Task: estimate the r²SCAN+rVV10 result for the reaction O-H* + MoO2Cl2 → O-MoO2Cl* + HCl (first ligand exchange) on hydroxylated m-ZrO<sub>2</sub>(001) (7.5 bridging OH nm⁻²) (surface supercell of 1.07 nm²) (remark: this method missed its lab check on barriers).
Answer: E<sub>a</sub> from the adsorbed state 1.76 eV, transition-state energy relative to the separated reactants -0.31 eV and E<sub>a</sub>,rev (from an intermediate) 1.46 eV

Q: What does optB88-vdW//r²SCAN+rVV10 give for the reaction Ru(EtCp)2 → C14H17Ru* + H* (by C-H scission; Ru(EtCp)2 = bis(ethylcyclopentadienyl)ruthenium) at a full inhibitor layer of aniline (bound by aniline → C6H6N* + ½ H2; 3.4 per nm²), less one molecule per cell, on bare WC(0001), ending in W (0.88 nm² cell) (remark: not checked against measurements; crowded by its periodic images)?
A: The activation barrier relative to the adsorbed state is 0.80 eV.

Task: estimate the RPBE//r²SCAN+rVV10 result for the etch step (*N)2SiF2 + HF(g) → (*N)SiF3 + *NH (HF breaking the Si-N back bond; once the site has reacted with 1 HF; the site also has a dative bond to *NH2) on β-Si3N4(0001) with 6.0 F and 6.0 NH per nm² (1.50 nm² cell) (remark: r2SCAN+rVV10 missed its lab check on barriers; a lower adsorbed state, with the proton already passed, may exist).
Answer: E<sub>a</sub> (from the adsorbed state) 1.30 eV

Task: estimate the RPBE//r²SCAN+rVV10 result for the reaction SbH3(g) → SbH2* + H* (dissociative adsorption) at neighbouring atoms of two dimers in one row (bare Ge and bare Ge) on clean Ge(001) 2×1 (surface supercell of 2.56 nm²) (remark: r2SCAN+rVV10 missed its lab check on barriers; a barrierless path may exist).
Answer: E<sub>a</sub> from the adsorbed state 0.38 eV, transition-state energy relative to the separated reactants 0.20 eV and reverse activation energy 1.14 eV

Q: What does HSE06-D3(BJ)//r²SCAN+rVV10 with a ωB97M-V cluster correction give for the etch step (*Ge)(*GeH)(*Si)Si(OH) + H2O(g) + H2O(g) → (*Ge)(*GeH)Si(OH)2 + *SiH + H2O(g) (H2O breaking the Si-Si back bond, with a second H2O as the proton's relay) on Si0.5Ge0.5(100), with OH on each dimer's Si and H on its Ge, on alternate sides of the row (at the Si that starts bonded to O at 1.66, Si at 2.36, Ge at 2.40 and Ge at 2.47 Å, whose 2.36 Å bond breaks, 1.22 nm² cell) (remark: r2SCAN+rVV10 missed its lab check on barriers; one random arrangement of the alloy)?
A: The E<sub>a</sub> (from the adsorbed state) is 1.86 eV, the transition-state energy relative to the separated reactants is 0.61 eV and the backward activation energy E<sub>a</sub>,b (adsorbed products as reference) is 1.74 eV.

Task: estimate the rev-vdW-DF2//r²SCAN+rVV10 result for the reaction Si-H* + B2H6 → Si-B2H5* + H2 (ligand exchange on a hydrogen-ended surface) on H-passivated Si(100)-(2×1), each dimer atom bonded to one H (surface supercell of 1.18 nm²) (remark: not checked against measurements; other bonds change too).
Answer: E<sub>a</sub> from the adsorbed state 1.32 eV, transition-state energy relative to the separated reactants 1.12 eV, energy barrier of the reverse surface reaction, from adsorbed products 1.22 eV and overall barrier height, largest energy difference between any state and a later, higher one, counting desorption 1.32 eV

Task: estimate the r²SCAN+rVV10 result for the reaction C (adatom) + Ge (top layer) → C (top layer) + Ge (adatom) (an adatom's exchange into the top layer) on clean Si(001)-2×1 whose outermost atomic layer is Ge (surface supercell of 2.36 nm²) (remark: not checked against measurements).
Answer: reaction barrier 0.78 eV and reverse activation energy 2.12 eV

Q: What does optB88-vdW//r²SCAN+rVV10 give for the reaction SiH3(NSi2H6) → SiH3* + NSi2H6* on bare Cu(111) (0.88 nm² cell) (remark: r2SCAN+rVV10 missed its lab check on barriers)?
A: The activation barrier relative to the adsorbed state is 0.87 eV and the transition-state energy relative to the separated reactants is 0.57 eV.

Q: What does RPBE//r²SCAN+rVV10 give for the reaction O-H* + Hf(MeCp)2Me(OMe) → O-Hf(MeCp)2Me* + MeOH (first ligand exchange) on hydroxylated monoclinic HfO2(-111), with 2.3 terminal OH and 2.3 bridging OH per nm² (1.31 nm² cell) (remark: r2SCAN+rVV10 missed its lab check on barriers; a lower path may exist)?
A: The E<sub>a</sub> from the adsorbed state is -0.33 eV, the transition-state energy relative to the separated reactants is 1.13 eV, the E<sub>a</sub>,rev (from an intermediate) is -0.20 eV and the overall barrier height, largest energy difference between any state and a later, higher one, counting desorption is 1.80 eV.

Task: estimate the ωB97M-V//r²SCAN+rVV10 result for the reaction O-Hf(C5H5)(NMe2)2* + H2O → O-Hf(NMe2)2(OH)* + CpH (co-reactant's ligand exchange; following O-H* + HfCp(NMe2)3 → O-Hf(C5H5)(NMe2)2* + HNMe2; the grafted Hf is bonded to one O of the surface) on α-cristobalite SiO<sub>2</sub>(101) with 4.9 single Si-OH groups per nm² (surface supercell of 1.63 nm²) (remark: r2SCAN+rVV10 missed its lab check on barriers; a higher saddle may lie on the way).
Answer: E<sub>a</sub> from the adsorbed state 1.22 eV, transition-state energy relative to the separated reactants 0.52 eV and energy barrier of the reverse surface reaction, from adsorbed products 0.78 eV

Task: estimate the rev-vdW-DF2//r²SCAN+rVV10 result for the reaction C4H9S* → C4H9* + S* at a full inhibitor layer of butanethiol (bound by BuSH → C4H9S* + ½ H2; 5.9 per nm²) on clean Mo(110) (supercell area of 1.54 nm²) (remark: r2SCAN+rVV10 missed its lab check on layers' densities and losses; a structure isn't fully relaxed).
Answer: activation energy barrier 0.77 eV

Q: What does rev-vdW-DF2//r²SCAN+rVV10 give for the reaction N-H* + butanal → N-(butanal·H)* on AlN(0001) with 75% of the surface Al atoms bearing NH<sub>2</sub> and 25% bearing NH<sub>3</sub> (supercell area of 1.00 nm²) (remark: r2SCAN+rVV10 missed its lab check on barriers; a lower, reacted state exists; the polar slab has an unscreened field)?
A: The activation barrier relative to the adsorbed state is 0.68 eV.

Task: estimate the r²SCAN+rVV10 result for the reaction GeH4(g) + H* → GeH3* + H2(g) (exchange with a surface group; the molecule's Ge atom gives one of its own H atoms to the leaving group, and takes the surface's) at a surface Si atom on H-covered Si0.75Ge0.25(001)-2×1, strained to the lattice of Si (−1.0%) (2.36 nm² cell) (remark: not checked against measurements; a higher saddle may lie on the way; one random arrangement of the alloy; other bonds change too).
Answer: E<sub>a</sub> from the adsorbed state 2.08 eV, transition-state energy relative to the separated reactants 1.89 eV, energy barrier of the reverse surface reaction, from adsorbed products 2.22 eV and overall barrier height, largest energy difference between any state and a later, higher one, counting desorption 2.08 eV

Task: estimate the HSE06-D3(BJ)//r²SCAN+rVV10 result for the ligand transfer F* + BCl3 → Cl* + BFCl2, which hands Cl to a top Al atom (originally bonded to 4 F and 2 O) on AlOF in amorphous form (cell area 1.39 nm²) (remark: r2SCAN+rVV10 missed its lab check on barriers; a lower path may exist; much of the barrier may be the way back from a partly reacted state; one site of one small amorphous model; the barrier may be largely the molecule's release from another site; the starting site has a lower form).
Answer: E<sub>a</sub> from the adsorbed state 0.50 eV, transition-state energy relative to the separated reactants -0.11 eV, transition-state energy relative to the adsorbed products 0.83 eV and maximum energy climb along the path through desorption, from any state to a later one 0.60 eV

Q: What does r²SCAN+rVV10 give for the etch step (*Cl)2(*O)3AlCl → the surface without it + AlCl3(g) (AlCl3 leaving; once the site has reacted with 3 HCl) on α-Al<sub>2</sub>O<sub>3</sub> (0001), clean surface (cell area 1.37 nm²) (remark: not checked against measurements; the products lie above the transition state; the saddle covers only part of the step)?
A: The activation energy E<sub>a</sub> is 2.45 eV and the maximum energy climb along the path through desorption, from any state to a later one is 5.92 eV.

Q: What does RPBE//r²SCAN+rVV10 give for the reaction O-Ga(NMe2)2* + H2O → O-Ga(NMe2)(OH)* + HNMe2 (co-reactant's ligand exchange; following O-H* + Ga(NMe2)3 → O-Ga(NMe2)2* + HNMe2; the grafted Ga is bonded to one O and one OH of the surface) on OH-covered a-InGaZnO<sub>4</sub> with 6.9 OH nm⁻² (surface supercell of 1.16 nm²) (remark: r2SCAN+rVV10 missed its lab check on barriers; a higher saddle may lie on the way; a lower path may exist; one patch of a glass that a learned potential made)?
A: The E<sub>a</sub> from the adsorbed state is 0.56 eV, the transition-state energy relative to the separated reactants is 0.35 eV and the energy barrier of the reverse surface reaction, from adsorbed products is 0.40 eV.

Q: What does HSE06-D3(BJ)//r²SCAN+rVV10 give for the reaction SiH2(g) + H* → SiH3* (insertion in a surface bond) at a surface C atom at a step's edge on vicinal 4H-SiC(0001) surface with bilayer steps and H termination (surface supercell of 2.62 nm²) (remark: not checked against measurements; a barrierless path may exist)?
A: The E<sub>a</sub> from the adsorbed state is 0.72 eV, the reverse activation energy is 2.82 eV and the E<sub>a</sub>,overall (largest energy increase from any state to a later one) is 0.72 eV.

Q: What does PBE0-D3(BJ) on r²SCAN+rVV10 geometries give for the reaction Si-C + CH3OH → Si-OCH3 + H-C of one molecule with one Si-C bond in amorphous SiCN:H dielectric whose H atomic fraction is 39% (represented by Si<sub>36</sub>N<sub>22</sub>C<sub>28</sub>H<sub>54</sub>) (at the bond with the most stable TS found) (remark: barely checked against measurements; the glass is a bond-switching model; probably about 0.2 eV too low, to judge by coupled cluster on molecules)?
A: The transition-state energy above the molecule's lowest state beside the bond is 0.97 eV.

Q: What does RPBE//r²SCAN+rVV10 give for the reaction CH3* + H* → CH4(g) (recombinative desorption) at two neighbouring top atoms (Ga-CH3 and Ga-H) on (0001) surface of GaN with hydrogen coverage outside the reaction site and a single indium atom in the nearest like top-layer position not bonded to that site (θ(H) = 3/4, in-plane cell area 1.05 nm²) (remark: r2SCAN+rVV10 missed its lab check on barriers)?
A: The reaction barrier is 2.37 eV and the energy barrier of the reverse surface reaction, from adsorbed products is 0.71 eV.

Task: estimate the RPBE//r²SCAN+rVV10 result for the reaction aniline → NHPh* + H* (by N-H scission) on H-covered Ru(0001) (1 ML, fcc sites) (supercell area of 1.01 nm²) (remark: r2SCAN+rVV10 missed its lab check on barriers).
Answer: activation barrier relative to the adsorbed state 2.10 eV and transition-state energy relative to the separated reactants 2.49 eV

Task: estimate the r²SCAN on r²SCAN+rVV10 geometries result for the reaction Si-H + NH3 → Si-NH2 + H2 of one molecule with one Si-H bond in a-SiN:H with 20 at.% H (Si<sub>44</sub>N<sub>62</sub>H<sub>26</sub> model) (at the bond with the most stable TS found) (remark: barely checked against measurements; the glass is a bond-switching model; probably about 0.2 eV too low, to judge by coupled cluster on molecules).
Answer: transition-state energy above the molecule's lowest state beside the bond 1.48 eV

Task: estimate the RPBE//r²SCAN+rVV10 result for the reaction N (adatom) + Si (top layer) → N (top layer) + Si (adatom) (an adatom's exchange into the top layer) on clean Si(001) 2×1 (surface supercell of 2.36 nm²) (remark: not checked against measurements; a bare dimer is flat rather than buckled in some state; its electronic state is in doubt).
Answer: reaction barrier 0.93 eV and reverse activation energy 0.35 eV

Q: What does r²SCAN+rVV10 give for the reaction Al (second layer) + Si (top layer) → Al (top layer) + Si (second layer) (direct exchange between the top two layers; the two bonded atoms swap places directly, with no adatom or vacancy to help) on clean Si(001)-2×1, strained by +1.5% in its plane (2.44 nm² cell) (remark: not checked against measurements; a bare dimer is flat rather than buckled in some state; on this stretched face a flat dimer may be lower)?
A: The reaction barrier is 1.69 eV and the reverse activation energy is 2.10 eV.

Q: What does RPBE//r²SCAN+rVV10 give for the reaction SiMe3(NMe2) → SiMe3* + NMe2* (SiMe3(NMe2) = (dimethylamino)trimethylsilane) on clean Pt(111) (supercell area of 1.07 nm²) (remark: r2SCAN+rVV10 missed its lab check on barriers; its electronic state is in doubt)?
A: The activation barrier relative to the adsorbed state is 1.16 eV and the transition-state energy relative to the separated reactants is 1.73 eV.

Q: What does ωB97M-V//r²SCAN+rVV10 give for the reaction O-H* + AlMe2(OiPr) → O-AlMe(OiPr)* + CH4 (first ligand exchange) on OH-covered a-Ta<sub>2</sub>O<sub>5</sub> with 4.7 OH nm⁻² (surface supercell of 1.27 nm²) (remark: r2SCAN+rVV10 missed its lab check on barriers; one patch of a glass that a learned potential made; the saddle covers only part of the step)?
A: The E<sub>a</sub> from the adsorbed state is 0.93 eV, the transition-state energy relative to the separated reactants is -1.68 eV and the energy barrier of the reverse surface reaction, from adsorbed products is 2.00 eV.

Q: What does RPBE//r²SCAN+rVV10 give for the ligand transfer F* + Hhfac → hfac* + HF, which hands hfac to a top Ga atom (originally bonded to 3 F and 2 O) on fluorinated β-Ga2O3(010), with 11.6 F per nm² (1.37 nm² cell) (remark: r2SCAN+rVV10 missed its lab check on barriers; a lower path may exist; the surface is metastable, as it has a lower form)?
A: The E<sub>a</sub> from the adsorbed state is 0.98 eV, the transition-state energy relative to the separated reactants is 0.95 eV, the transition-state energy relative to the adsorbed products is 0.48 eV and the maximum energy climb along the path through desorption, from any state to a later one is 0.98 eV.